Simulation summary

compound  case  method  remark  effective activation energy Ea,eff (largest rise from any state to any subsequent state, desorption included) [eV]
α-quartz SiO2(10-10) with 7.6 vicinal silanols per nm²  etch step (*O)3Si(OH) + HF(g) + NH3(g) → (*O)2SiF(OH) + *OH + NH3(g) (HF breaking the Si-O back bond, with NH3 as the proton's relay), 1.31 nm² cell  r2SCAN+rVV10  this method missed its lab check on barriers; a better way to the gas may need less  1.70